Calculated properties

PbCdSe2 (P-4m2) / rVV10+SOC / formation energy -0.38 eV/atom
MgTiAuPd (F-43m) / GGA-PBEsol / formation energy -0.55 eV/atom
Cs2AgAuCd2Se4 (C2/m) / PBEsol+D3 (remark: doubtful: it includes the strain energy of another functional's geometry) / formation energy -0.69 eV/atom
Cs2Sn2O3 (R-3m) / HSE / formation energy -1.42 eV/atom
BTeF (P3m1) / RPA@r2SCAN / formation energy -1.09 eV/atom
LaAuCu4 (F-43m) / r2SCAN+SOC / formation energy -0.27 eV/atom
K2NaRhI4Br2 (C2/m) / LDA / formation energy -1.30 eV/atom
BaAgZn2Ga (Imm2) / optB88-vdW (remark: doubtful: it includes the strain energy of another functional's geometry) / formation energy -0.31 eV/atom
HfAuCuZn (F-43m) / GGA-PBEsol / formation energy -0.32 eV/atom
Mg2AuInSe4 (Cm) / PET-MAD-S 1.6 (machine-learned potential) / formation energy -0.91 eV/atom
Cd2MnCl6 (P-31m) / MS2 (remark: doubtful: it includes the strain energy of another functional's geometry) / formation energy -1.18 eV/atom
TiSn3Te3S5 (Pm) / rVV10 / formation energy -0.51 eV/atom
PdRhIn2 (P4/mmm) / PET-OMat-S (machine-learned potential) / formation energy -0.44 eV/atom
NiCu8 (I4/mmm) / r²SCAN / formation energy 0.01 eV/atom
ordered Hg0.8Cd0.2Se0.8Te0.2 (Imm2) / r2SCAN+rVV10 / formation energy -0.29 eV/atom
InB4N5 (Imm2) / LDA / formation energy -0.95 eV/atom
LiAgPtSn (F-43m) / PET-OMAD-S (machine-learned potential) / formation energy -0.43 eV/atom
ScRhPdCd (F-43m) / HSE / formation energy -0.86 eV/atom
TiSi4C5 (P3m1) / RPA@r2SCAN / formation energy -0.23 eV/atom
Ba4AsBrCl4 (Cm) / GGA-PBEsol / formation energy -2.22 eV/atom
CaLa2Se4 (Fd-3m) / PET-MAD-S 1.6 (machine-learned potential) / formation energy -2.21 eV/atom
Pb2Sn2S3Se (R-3m) / LDA / formation energy -0.52 eV/atom
Ag2CdSiSe3Te (Cm) / PET-OMAD-S (machine-learned potential) / formation energy -0.26 eV/atom
scandium aluminate perovskite / HSE / formation energy -3.43 eV/atom
Rh2Sn3Pb (Fmm2) / GGA-PBEsol / formation energy -0.36 eV/atom
MgPdCuGa (F-43m) / revTPSS / formation energy -0.43 eV/atom
Ba2HgIn (Fm-3m) / GGA-PBEsol / formation energy -0.50 eV/atom
FrPtF6 (R-3m) / r2SCAN-L / formation energy -1.81 eV/atom
MgIn2SnAs4 (I-42m) / r²SCAN / formation energy -0.41 eV/atom
Al3BN4 (P-43m) / r²SCAN / formation energy -1.31 eV/atom
ZnGa2SiN4 (Pmm2) / rVV10 (remark: doubtful: it includes the strain energy of another functional's geometry) / formation energy -0.56 eV/atom
ordered PbSe0.5S0.5 (C2/m) / GGA-PBEsol / formation energy -0.55 eV/atom